| Crystal | Space group | Case | Method | Remark | Net spin moment of the cell [μB] | Largest spin moment on one atom [μB] |
|---|---|---|---|---|---|---|
| In3AlP2As2 | P3m1 | neutral V_As (next to 4 In), 32 atoms per supercell | r2SCAN meta-GGA | doubtful: the moment doesn't fit the electron count, so bands are partly filled on this k-mesh | 0.759 | 0.088 |
| Ca2SnO4 (dicalcium stannate) | Pbam | Na_Sn, 1/4 substitution | DFT (PBEsol) | - | 3 | 0.515 |